r²SCAN+rVV10 gives the reaction Si-O + HCl → Si-Cl + H-O of one molecule with one Si-O bond in La2Si2O7 in the amorphous state (after reaction at a typical 1.66 Å bond between the Si under attack (4 O neighbors) and the leaving O (2 Si neighbors, bond angle 118°)) (remark: a learned potential made the glass; other bonds change too; the molecule splits at another bond first) a d(Si–O) between the attacked and leaving atoms of 3.24 Å, a separation between the Si under attack and the incoming molecule's Cl of 2.13 Å, a Cl–H distance (Cl from the molecule, H the transferred atom) of 2.84 Å and a distance d(O–H) between the leaving and transferred atoms of 1.00 Å. r²SCAN+rVV10 gives the reaction Si-O + HCl → Si-Cl + H-O of one molecule with one Si-O bond in amorphous SiOCN (hydrogen content 11 at.%, cell composition Si40O40N18C10H14) (at one 1.63 Å bond picked for a low transition state and for a low product, with the attacked Si bonded to 4 O, and the leaving O to 2 Si at an angle of 144° to the bond, in the product) (remark: the glass is a bond-switching model) a d(Si–O) between the attacked and leaving atoms of 2.94 Å, a separation between the Si under attack and the incoming molecule's Cl of 2.06 Å, a Cl–H distance (Cl from the molecule, H the transferred atom) of 2.75 Å and a distance d(O–H) between the leaving and transferred atoms of 0.97 Å. r²SCAN+rVV10 predicts that the reaction Si-O + H2S → Si-SH + H-O of one molecule with one Si-O bond in organosilicate glass (SiCOH) with 25% of its bridges as Si-CH2-Si (Si32C16O48H32 model) (at one typical 1.63 Å bond of the attacked SiO4 unit, leaving O shared by 2 Si with a bond angle of 144°, molecule adjacent prior to reaction) (remark: the glass is a bond-switching model) has a d(Si–O) between the attacked and leaving atoms of 1.63 Å, a separation between the Si under attack and the incoming molecule's S of 5.07 Å, a S–H distance (S from the molecule, H the transferred atom) of 1.34 Å and a distance d(O–H) between the leaving and transferred atoms of 3.30 Å. r²SCAN+rVV10 gives the reaction Si-O + NH3 → Si-NH2 + H-O of one molecule with one Si-O bond in amorphous HfSiO4 (at one 1.6 Å bond picked for a low transition state, with the attacked Si bonded to 4 O, and the leaving O to 2 Si at an angle of 130° to the bond, with the molecule beside it, before it reacts) (remark: a learned potential made the glass; other bonds change too) a d(Si–O) between the attacked and leaving atoms of 1.61 Å, a separation between the Si under attack and the incoming molecule's N of 4.39 Å, a N–H distance (N from the molecule, H the transferred atom) of 1.03 Å and a distance d(O–H) between the leaving and transferred atoms of 2.81 Å.